Computed values

Formula, Space group, Theory, Result
monoclinic Ga2TiF6, C2/m, r²SCAN+U+rVV10, EFG Vzz (Ga) -5.16 ×10²¹ V/m²; asymmetry parameter of the electric field gradient at Ga 0.40; Ga NQCC (absolute value) 21.3 MHz; highest ν_NQR(Ga) 10.9 MHz; EFG Vzz (Ti) -2.09 ×10²¹ V/m²; asymmetry parameter of the electric field gradient at Ti 0.72
trigonal Ti4Ge2CN, P-3m1, DFT-r2SCAN, EFG Vzz (N) 0.03 ×10²¹ V/m²